Computed values

- dizirconium silicide (I4/mcm, No. 140): BLYP (remark: doubtful: it includes the strain energy of another functional's geometry) energy of formation -0.61 eV/atom; vs lab value: formation enthalpy -210 kJ/mol (298 K)
- KFeO3 (Pm-3m, No. 221): PBEsol volume 10.8 Å³/atom
- VMoGe4 (Cmme, No. 67), SL with (m, n) = (2, 2): LDA volume 14.2 Å³/atom
- Zr2WSi2 (P4/mbm, No. 127): r2SCAN volume 17.0 Å³/atom